Calculated properties

According to HSE06+D3(BJ), a 2D form of Bi$_2$Sb$_2$S$_3$Te$_3$ in Pm, No. 6 (layer count 2) has an EA of 4.54 eV. At the HSE06 level, V$_8$W in I4/mmm, No. 139 (remark: doubtful: it includes the strain energy of another functional's geometry) shows a heat of formation of -0.02 eV atom⁻¹. According to HSE03, a (10$\bar{1}$0) slab of Ca$_3$PdIn$_3$Sn$_2$ in P$\bar{6}$2m, No. 189 (t$_{film}$ = 19.6 Å) has a workfunction of 3.48 eV. At the WC level, a (10$\bar{1}$0) slab of Y$_6$RuSb$_2$ in P$\bar{6}$2m, No. 189 (t$_{film}$ = 21.1 Å) shows a DOS near E$_F$ (about ±0.2 eV) of 0.997 states/eV per atom. At the HSE06 level, a neutral antimony vacancy ($\mathrm{V_{Sb}}$) (5-fold site) in Ca$_2$Rh$_4$InSb$_3$ in P$\bar{4}$m2, No. 115 (pure-element reservoirs, 30-atom supercell) (remark: doubtful: it includes the strain energy of another functional's geometry) shows a formation energy of 3.68 eV. At the PBEsol+DMFT level, sulfur-site nitrogen ($\mathrm{N_{S}}$) (next to 1 Cu, 1 Mn and 2 Zr) in CuMnZrS$_4$ in Imma, No. 74 (1 out of 16) shows a maximum dynamically screened moment of a d shell in the paramagnetic state of 3.971 Bohr magnetons and a largest instantaneous d-shell magnetic moment of 4.088 Bohr magnetons. At the r2SCAN level, a (100) slab of double perovskite Sr$_2$IrCuO$_6$ (t$_{film}$ = 5.3 Å) (remark: not the ground state) shows a maximum local spin moment of 0.450 Bohr magnetons. According to r2SCAN, neutral interstitial silicon ($\mathrm{Si_{i}}$) in SnGeSi$_4$N$_8$ in I$\bar{4}$, No. 82 (pure-element reservoirs, 56-atom supercell) (remark: doubtful: the cell isn't fully relaxed) has a formation energy of 5.79 eV.